The reaction AsH3(g) → AsH2* + H* (dissociative adsorption; AsH2 goes to the Ga atom and H to the As atom) at two bonded surface atoms (bare Ga and bare As) on clean GaAs(110), strained by +3.0% in its plane (1.44 nm² cell) was studied in r2SCAN+rVV10 (remark: not checked against measurements), where its reactant adsorption energy (negative if bound) equals -0.66 eV and its product energy referenced to the separated reactants equals -0.81 eV.
Within r2SCAN meta-GGA, diffusion of the pair of substitutional S and a vacancy on Si sites along the coincidence interface of tetragonal MoSi2(110) with N-terminated WC-type TaN(0001) (matched at 4:9 surface cells, rotated by 0.1°, TaN strained by 2.8% and 2.5%) (remark: this method missed its lab check; an idealized interface) is found to have a segregation energy referenced to the identical defect in bulk MoSi2 (negative values favor segregation) of -1.38 eV.
Within PBEsol on rescaled r2SCAN geometries, Ar bound to the Al vacancy in Al1 C1 Ti2 (space group P63/mmc) (Ar surrounded by 6 Ti and 6 Al, including the cost of creating the vacancy, relative to gas-phase Ar and pure elemental Al) (remark: not checked against measurements) is found to have a solution energy without ZPE correction of 4.84 eV and a heat of solution with the ZPE correction calculated in r2SCAN of 4.87 eV.
Within r2SCAN-D4/SMD//B3LYP-D4, the aqueous cleavage of the Si-Si bond of SiF3-SiH2BH3⁻ (a cluster model of boron-doped silicon) by water (in neat water with 3 additional explicit waters, associative route) (remark: this method missed its lab check) is found to have a Gibbs free energy of the reactant complex relative to the separated reactants at 25 °C of 20.1 kJ mol⁻¹, a first transition-state Gibbs energy referenced to infinitely separated reactants (silicon–oxygen bond formation and 2 hydrogen transfers, 25 °C) of 48.9 kJ mol⁻¹, a Gibbs free energy of the intermediate (adduct) relative to the separated reactants at 25 °C of 33.3 kJ mol⁻¹, a Gibbs free energy of TS2 (Si–Si cleavage and H transfer) relative to the separated reactants at 25 °C of 112.7 kJ mol⁻¹ and a ΔG(separated reactants → product complex) at 25 °C of -81.7 kJ mol⁻¹.
Within rev-vdW-DF2//r2SCAN+rVV10, MoCl5 on alpha-cristobalite SiO2(101) bearing 4.9 surface F per nm² (adsorbed without dissociation, 0.61/nm²) (remark: not checked against measurements) is found to have an energy of adsorption, negative when adsorption is favorable of -0.37 eV.
ZrO2 in the polar orthorhombic phase (space group Pca2_1, No. 29) with uncompensated V_O on 1.56% of O sites (Zr32O63 cell, energetically most favorable orientation of this phase when held to the polar phase's (001) plane at +2% equibiaxial strain) was studied in r2SCAN+rVV10 (remark: not checked against measurements), where its energy above the polar Pca2_1 film equals -8.8 meV per formula unit.
Within r2SCAN molecular dynamics, the recoil ejection of AlF2 from the surface of reconstructed OH-terminated amorphous Al2O3 surface with 7.2 HF/nm² added (single-trajectory MD, 11.28 eV recoil of the whole AlF2 group along the outward surface normal, 1 Al-O and 2 Al-F bonds to the surface, Al 1.99 Å below the highest atom, 1.11 nm² cell, 0 K, departing fragment including ligands taken along by the kicked atoms and excluding any that broke off) (remark: may be off, as the trajectory didn't conserve energy well; a learned potential made the glass) is found to have a greatest force pulling the departing fragment back of 5.09 eV/Å and a Δz of the departing fragment at the maximum restoring force of 0.96 Å.
Within ωB97M-V/SMD//B3LYP-D4, OH⁻-mediated Si–O bond scission in the SiO2 model cluster Si(OSiH3)F2-OSiH3 in water (+1 explicit H2O, [etchant] = 1 M, associative route) (remark: this method missed its lab check; with so few waters the separated reactants lie too high, so the etchant seems too reactive) is found to have a Gibbs free energy of the reactant complex relative to the separated reactants at 25 °C of 20.9 kJ mol⁻¹, a Gibbs free energy of the intermediate (adduct) relative to the separated reactants at 25 °C of -84.8 kJ mol⁻¹, a ΔG(TS2, Si–O cleavage + H transfer) vs. separated reactants at 25 °C of -19.8 kJ mol⁻¹ and a ΔG(separated reactants → product complex) at 25 °C of -75.2 kJ mol⁻¹.
Within RPBE//rev-vdW-DF2, an adlayer of PtCp on Pt(111) (slab area 1.69 × 10⁻¹⁴ cm² per cell) (remark: not checked against measurements; at best metastable in rev-vdW-DF2; a forced packing, past saturation) is found to have a mean energy of formation per adsorbate from Pt(s), CH4(g) and H2(g) at 5.9 per nm² of 8.00 eV.
the third intermediate in the aqueous cleavage of the Zr-O bond of ZrF3-OSi(OH)3 (a cluster model of a silicate of Zr) by HF with H3O⁺ (3 further explicit waters, etchant at 1 mol/L, its parts already together, a path on which the metal first binds the new group; at this point: with the bond whole and a new group other than water on the metal) was studied in ωB97M-V/SMD//B3LYP-D4, where its WBI(Zr–O_leaving) equals 0.29, its central Zr atomic charge (IAO) equals 1.94 e and its leaving-oxygen IAO charge equals -0.86 e.
Within CCSD(T)//ωB97X-D3(BJ), the gas-phase protolysis RuCl4 + (CH3)2NNH2 → Ru(CH3N(CH3)NH)Cl3 + HCl (remark: the same calculation in ωB97M-V missed its lab check on activation energies; the saddle lies below the separated products; a ground state's spin is unsure; its basis overbinds saddles with such heavy atoms, so the barrier is probably too low) is found to have a H(TS) − H(separated reactants) at 298 K on the singlet (S = 0) surface of -89.4 kJ mol⁻¹.
The O atom (of those within 4 Å) whose 1s level changes most at an O vacancy holding one H (charge -1; with two electrons trapped on metals) in amorphous ternary oxide containing gallium and zinc in a mole ratio of 2 to 1 was studied in HSE06 on r2SCAN geometries (remark: such values missed their lab check; a learned potential made the glass; some sites may ionize in a larger cell; some sites include a lasting rearrangement of the glass), where its ⟨abs(C_Q)⟩ of ¹⁷O over 7 sites bonded to 3 Ga equals 5.40 MHz and its average absolute ¹⁷O quadrupole coupling constant C_Q for the 4 sites where O is bonded to 1 Ga and 2 Zn equals 4.61 MHz.
Within ωB97X-D3(BJ), the gas-phase protolysis SiH3N(CH3)2 + CH3C(O)OH → SiH2(N(CH3)2)(OC(CH3)(O)) + H2 is found to have a ΔS_rxn at 298 K and 1 bar of -57.5 J/(mol K) and a zero-point energy difference (products minus reactants) of -16.2 kJ mol⁻¹.
The etch step (*N)2(*NH)Si(NH2) + HF(g) + HF(g) → (*N)2(*NH)SiF + HF(g) + NH3(g) (HF replacing NH2, with a second HF as the proton's relay) on β-Si3N4(0001) with 6.0 NH2 and 6.0 NH per nm² (1.50 nm² cell) was studied in ωB97M-V//r2SCAN+rVV10 with a CCSD(T) cluster correction (remark: r2SCAN+rVV10 missed its lab check on barriers; a higher saddle may lie on the way; the saddle covers only a later part of the step), where its activation energy from the adsorbed state equals 1.15 eV.
Within HISS, an As_Si substituent at a Si dangling-bond site with three N back-bonds near the Si3N4/polar-Al0.25Ga0.75N interfaces (depth 1.0 Å in a-Si3N4 from interface 2 with the N face (000-1) of Al0.25Ga0.75N) (remark: one site in one model; includes a wider rearrangement of the stack; the same calculation in HSE06 missed its lab check) is found to have a (-1/-2) charge transition level above the VBM of Al0.25Ga0.75N of 4.06 eV.
Within ωB97M-V/SMD//B3LYP-D4, the intermediate on the aqueous pathway for Al–N bond cleavage by HF plus H3O⁺ in the AlCl2(H2O)–NHAl(OH)2(H2O) cluster representing AlN (3 further explicit waters, etchant at 1 mol/L, its parts already together, a path on which the metal first binds the new group; at this point: with the bond whole and a new group other than water on the metal) is found to have a WBI(Al–N_leaving) of 0.45, a central Al atomic charge (IAO) of 1.23 e, a leaving-nitrogen IAO charge of -1.02 e and an Al-F Wiberg bond order (new bond) of 0.40.